First-principles data

Task: estimate the r²SCAN result for interfacial Na_i in Si0.75Ge0.25/Si(001) (1.69 x 10^14 cm^-2) (remark: the alloy is an ordered stand-in).
Answer: energy relative to the main interface site (as an interstitial, in the interior of Si) 0.16 eV, energy relative to the main interface site (as an interstitial, in the interface) 0.00 eV and energy relative to the main interface site (as an interstitial, in the interior of Si0.75Ge0.25) -0.01 eV

Q: What does HSE06 give for Sc3Si5(11-20)/Si(001) contact with C dopant atoms on interfacial Si sites (1.12 x 10^14 cm^-2) (remark: another sort of site lies lower; an idealized interface; the same calculation in r2SCAN failed its lab check)?
A: The energy relative to the main interface site (in place of Si, in the interior of Si) is 0.61 eV, the energy relative to the main interface site (in place of Si, in the third atomic layer of Si) is 0.00 eV, the energy relative to the main interface site (in place of Si, in the second atomic layer of Si) is 0.09 eV, the energy relative to the main interface site (as an interstitial, in the interface) is -0.18 eV and the energy relative to the main interface site (in place of Si, in the interior of Sc3Si5) is 1.11 eV.

Q: What does HSE06 give for In in place of Si at the interface of MoSi2(110) on Si(111) (1.95×10¹⁴ per cm²) (remark: the contact is strongly strained; an idealized interface; the same calculation in r2SCAN failed its lab check)?
A: The energy relative to the main interface site (in place of Si, in the interior of Si) is 1.47 eV, the energy relative to the main interface site (in place of Si, in the third atomic layer of Si) is 1.19 eV, the energy relative to the main interface site (in place of Si, in the interface) is 0.00 eV, the energy relative to the main interface site (in place of Si, in the first atomic layer of MoSi2) is 0.00 eV and the energy relative to the main interface site (in place of Si, in the interior of MoSi2) is 2.56 eV.

Q: What does r²SCAN give for As in place of Si at the interface of SiO2 on Si(110), graded model (1.59×10¹⁴ per cm²) (remark: another sort of site lies lower; a nearly equal site gives another shift; energies inside the oxide are probably several eV too high; an idealized interface; this method failed its lab check)?
A: The energy relative to the main interface site (in place of Si, in the interior of SiO2) is 6.37 eV.

Task: estimate the r²SCAN result for Y3Si5(0001)/Si(111) contact with S dopant atoms on interfacial Si sites (1.3 x 10^14 cm^-2) (remark: a lone dopant may differ; an idealized interface; this method failed its lab check).
Answer: energy relative to the main interface site (in place of Si, in the interior of Y3Si5) -0.06 eV

Q: What does HSE06 give for S in place of C at the interface of Mo(110) on 4H-SiC(0001) (1.22×10¹⁴ per cm²) (remark: a lone dopant may differ; an idealized interface; the same calculation in r2SCAN failed its lab check on Si and Ge)?
A: The energy relative to the main interface site (in place of C, in the interior of 4H-SiC) is 4.09 eV, the energy relative to the main interface site (in place of C, in the fourth atomic layer of 4H-SiC) is 1.83 eV and the energy relative to the main interface site (in place of C, in the second atomic layer of 4H-SiC) is 0.00 eV.

Q: What does r²SCAN give for interfacial Mn occupying Al or In lattice sites in the In0.5Al0.5As/InP(001) heterostructure (1.43 x 10^14 cm^-2)?
A: The energy relative to the main interface site (in place of In, in the interior of InP) is 0.03 eV, the energy relative to the main interface site (in place of In, in the seventh atomic layer of InP) is 0.03 eV, the energy relative to the main interface site (in place of In, in the third atomic layer of InP) is 0.00 eV, the energy relative to the main interface site (in place of In, in the first atomic layer of InP) is 0.01 eV, the energy relative to the main interface site (in place of Al, in the second atomic layer of In0.5Al0.5As) is 0.03 eV and the energy relative to the main interface site (in place of In, in the interior of In0.5Al0.5As) is 0.10 eV.

Q: What does r²SCAN give for interfacial Sc occupying Al or Ga lattice sites in the Al0.25Ga0.75As/GaAs(001) heterostructure (1.56 x 10^14 cm^-2)?
A: The energy relative to the main interface site (in place of Ga, in the interior of GaAs) is 0.06 eV, the energy relative to the main interface site (in place of Ga, in the seventh atomic layer of GaAs) is 0.06 eV, the energy relative to the main interface site (in place of Ga, in the third atomic layer of GaAs) is 0.06 eV, the energy relative to the main interface site (in place of Ga, in the first atomic layer of GaAs) is 0.03 eV, the energy relative to the main interface site (in place of Al, in the second atomic layer of Al0.25Ga0.75As) is 0.07 eV and the energy relative to the main interface site (in place of Ga, in the second atomic layer of Al0.25Ga0.75As) is 0.00 eV.

Q: What does HSE06 give for interfacial In occupying Al or Ga lattice sites in the AlN/GaN(0001) heterostructure (2.85 x 10^14 cm^-2)?
A: The energy relative to the main interface site (in place of Ga, in the interior of GaN) is 0.14 eV, the energy relative to the main interface site (in place of Ga, in the third atomic layer of GaN) is 0.14 eV, the energy relative to the main interface site (in place of Al, in the second atomic layer of AlN) is 0.00 eV and the energy relative to the main interface site (in place of Al, in the interior of AlN) is 0.01 eV.

Q: What does r²SCAN give for interstitial O at the C49-TiSi2(010)/Si(001) interface (1.69 x 10^14 cm^-2) (remark: another sort of site lies lower; the contact is strongly strained; an idealized interface; this method failed its lab check)?
A: The energy relative to the main interface site (as an interstitial, in the interior of Si) is 0.92 eV, the energy relative to the main interface site (as an interstitial, in the interface) is 0.00 eV, the energy relative to the main interface site (in place of Si, in the first atomic layer of C49-TiSi2) is 0.06 eV, the energy relative to the main interface site (in place of Si, in the interior of C49-TiSi2) is 2.35 eV and the energy relative to the main interface site (as an interstitial, in the interior of C49-TiSi2) is 3.28 eV.

Task: estimate the r²SCAN result for ZrSi2(010)/Si(001) contact with Al dopant atoms on interfacial Si sites (1.69 x 10^14 cm^-2) (remark: the contact is strongly strained; an idealized interface; this method failed its lab check).
Answer: energy relative to the main interface site (in place of Si, in the interior of Si) 1.24 eV, energy relative to the main interface site (in place of Si, in the seventh atomic layer of Si) 1.15 eV, energy relative to the main interface site (in place of Si, in the third atomic layer of Si) 0.69 eV, energy relative to the main interface site (in place of Si, in the first atomic layer of Si) 0.43 eV, energy relative to the main interface site (in place of Si, in the second atomic layer of ZrSi2) 0.00 eV and energy relative to the main interface site (in place of Si, in the third atomic layer of ZrSi2) 0.28 eV

Q: What does r²SCAN give for W_Ti at the C49-TiSi2(131)/Si(111) interface (1.3 x 10^14 cm^-2) (remark: an idealized interface; this method failed its lab check)?
A: The energy relative to the main interface site (as an interstitial, in the interior of Si) is 4.50 eV, the energy relative to the main interface site (in place of Ti, in the first atomic layer of C49-TiSi2) is 0.00 eV and the energy relative to the main interface site (in place of Ti, in the interior of C49-TiSi2) is 1.27 eV.